Calculations on an ordered monolayer of the carboxylic acid C8H8O2 (R-COOH → RCOO* + H*, R = benzyl, H* on a surface anion) on clean alpha-Al₂O₃ (0001) (molecules packed at 3.41 per nm², 2 to a cell) with r2SCAN+rVV10 on rev-vdW-DF2 geometries (remark: this kind of calculation missed its lab check; such changes were mostly too negative) yield a work function shift relative to the uncoated surface, from the vacuum potential step in the absence of band bending of -1.18 eV.

With r2SCAN, we obtain for a Ga atom (bonded to 4 O at 1.84 to 1.91 Å) in amorphous-phase Ga₂O₃ (defect-free, melt-quenched sample 7) (remark: such values missed their lab check; a learned potential made the glass) a ⁷¹Ga NMR quadrupolar coupling parameter C_Q of 18.1 MHz and an electric-field-gradient (EFG) asymmetry η of 0.78.

Calculations on an O atom (in a molecule with no bond to the surface; bonded to C; accepting an H bond from O) of intact adsorbed EtCOOH on OH/H-terminated Si(100)-(2×1) (one of each per dimer, all OH on the same side of the dimer row) (surface coverage 0.85 nm⁻²) with r2SCAN ΔSCF on r2SCAN+rVV10 geometries (remark: not checked against measurements; the surface is metastable, as it has a lower form; at best metastable, as a reacted form is lower) yield a ΔEB(O 1s) relative to gaseous CH3CH2COOH, O bonded to C of -1.47 eV, an initial-state part of the O 1s shift (relative to O bonded to C in gaseous EtCOOH) of 0.23 eV and a final-state (screening) part of the O 1s shift (relative to O bonded to C in gaseous EtCOOH) of -1.70 eV.

Calculations on a shorted capacitor of tetragonal (P4mm) KNbO3 (001) between VN(001) electrodes (16 cation planes thick, ending in NbO2 below and KO above, rock-salt VN strained to fit the film, started as one domain, polarized away from the top interface) with PBEsol on r2SCAN+rVV10 geometries (remark: the same calculation in HSE06 missed its lab check; sensitive to the k-mesh; carriers spilled into the film in r2SCAN+rVV10, so barriers and fields reflect a pinned band edge, not the interface) yield an electron Schottky barrier height with polarization pointing away from the interface of -0.52 eV, a φBn at the interface where P points from the film into the electrode of -0.31 eV, a hole SBH at the interface on the tail side of the polarization vector of 2.07 eV and a hole barrier Φh at the interface with positive bound polarization charge of 1.86 eV.

Calculations on a single Mo adatom at an A step (with a square microfacet) of Pd(111) with PBEsol (remark: the adatom is metastable, as it's lower once it enters or rearranges the surface; functionals disagree on its spin) yield a first-neighbor distance to Pd at the foot of the step of 2.38 Å, an adatom Bader charge at the step's foot of 0.93 e and a Hirshfeld spin moment, absolute value, at the step's foot of 0.00 μB.

With DD-RSH-CAM, we obtain for Au_Hf in ordered Hf₀.₅Zr₀.₅O₂ (P2₁) (ordered alloy) a d_min(Au–O), q = -2 of 2.08 Å, an Au displacement from the ideal lattice site, charge state -2 of 0.23 Å, a d_min(Au–O), q = -3 of 2.00 Å and an Au displacement from the ideal lattice site, charge state -3 of 1.02 Å.

Calculations on an O atom (bonded to 1 In and 2 Ga at 1.86 to 2.12 Å) in amorphous In-Ga-Zn-O (In:Ga:Zn = 2:3:1) (defect-free, melt-quenched sample 8) with r2SCAN (remark: such values missed their lab check; a learned potential made the glass) yield a nuclear quadrupole coupling constant C_Q of ¹⁷O of 5.81 MHz and an electric-field-gradient (EFG) asymmetry η of 0.30.

With r2SCAN-D4/SMD//B3LYP-D4, we obtain for neutral Zr–O bond hydrolysis in Zr(OH)₃–OZr(OH)₃ (ZrO₂ cluster model) in water (microsolvated with 1 extra H2O, in neat H2O, hydrolysis mechanism) (remark: this method missed its lab check; includes the metal's uptake of water; the metal may hold too few waters; forms with a further bridge, which can be much lower, were left out) a G(reactant complex) − G(separated reactants) at 25 °C of -33.4 kJ mol⁻¹, a Gibbs energy of the activated complex for zirconium–oxygen bond rupture minus that of the isolated reactants at 25 °C of 15.8 kJ mol⁻¹ and a product-complex free energy at 25 °C, referenced to the free reactants of 12.9 kJ mol⁻¹.